Calculated properties

Al3As2Sb (space group P31m) / GGA-PBEsol / calculated smallest direct gap: 0.798 eV
CsRbAuI (space group F-43m) / r2SCAN+D3(BJ) / calculated smallest direct gap: 3.494 eV
SnPtS2Se2 (space group P3m1) / rVV10 / lowest optical phonon at the zone centre (negative if imaginary): 16.90 cm⁻¹
Ba4Zn (space group I4/m) / HSE / density of states within about 0.2 eV of the Fermi level: 1.015 states/eV per atom
ScRuGa (space group P-62m) / PET-OMat-S (machine-learned potential) / lowest optical phonon at the zone centre (negative if imaginary): 90.71 cm⁻¹
TiSi4C5 (space group P3m1) / PET-OMat-S (machine-learned potential) / energy of formation: -0.18 eV/atom
MgIrNi2C (space group P4/mmm) / HSE / calculated band gap: 0.00 eV
Li2Te (space group P4/nmm) / HSE / lattice constant a: 4.268 Å / lattice constant c: 6.973 Å / density: 3.700 g/cm³ / mean distance to the nearest neighbour: 2.756 Å; vs experiment: Li2Te (fluorite, Fm-3m): density = 3.39 g/cm³ (X-ray)
Cd6SeTe5 (space group P3m1) / HSE / energy of formation: -0.62 eV/atom
AcAgOSe (space group P4/nmm), +1% biaxial strain in the (110) plane / HSE / calculated smallest direct gap: 1.937 eV
TaBiO5 (space group C2/c) / r2SCAN+D3(BJ) / mean electron mass: 1.16 m_e
Mg2HgO3 (space group P-6m2) / SCAN+rVV10 / energy of formation: -1.92 eV/atom
Cd2HgS2Se (space group Imm2) / PBEsol+U / volume: 26.2 Å³/atom
Rb2HOBr (space group P2_1/m), +1% strain applied along the [001] axis / rev-vdW-DF2 / calculated smallest direct gap: 3.332 eV
Sr2ZnTe2F2 (space group P-4m2), +3.6% (100) biaxial strain, out-of-plane dimension fixed / GGA-PBEsol / lowest optical phonon at the zone centre (negative if imaginary): 55.22 cm⁻¹ / mean electronic relative permittivity: 5.812 / long-wavelength refractive index (mean over directions): 2.411
HfZrO4 (space group I-4m2), +0.75% biaxial strain in the (001) plane / DD-r2SCANH / calculated band gap: 6.58 eV
zinc-blende AlP (space group F-43m), +1% biaxial strain in the (110) plane / SevenNet-0 (machine-learned potential) / energy relative to the unstrained cell: 1.811 meV/atom / mean in-plane stress, positive in tension: 1.409 GPa
ordered NaSe0.25S0.75 (space group P3m1) / r²SCAN / hole mass (harmonic mean over directions): 0.926 m_e / highest zone-centre vibration of the computed cell: 443.2 cm⁻¹ / energy of mixing from NaSe and NaS in the P63/mmc structure: 6.465 meV/atom
TeAsBr (space group P3m1) / r2SCAN+D3(BJ) / lattice constant a: 3.937 Å / lattice constant c: 6.404 Å / density: 5.456 g/cm³ / mean distance to the nearest neighbour: 2.809 Å
Ti3RuAl2 (space group P4/mmm) / MACE-MPA-0 (machine-learned potential) / bulk modulus: 117 GPa
CuCdAlS3 (space group Cm), -1% biaxial strain in the (001) plane / MACE-MPA-0 (machine-learned potential) / energy relative to the unstrained cell: 1.097 meV/atom / mean in-plane stress, positive in tension: -0.835 GPa
Cd3Ag (space group Cmmm) / HSE / calculated band gap: 0.00 eV
Cu5ZnSe (space group P4/mmm) / r²SCAN / density of states within about 0.2 eV of the Fermi level: 0.325 states/eV per atom
CaSn2S3 (space group I4/mmm) / PET-OMAD-S (machine-learned potential) / bulk modulus: 58 GPa